Simulation summary

Formula & Space group & System & Method & {112} Wulff area fraction [%] \\
\hline
In$_4$AsTe$_3$ & I4/mmm, No. 139 & face: (1 1 2) & r2SCAN+rVV10 & 0.0 \\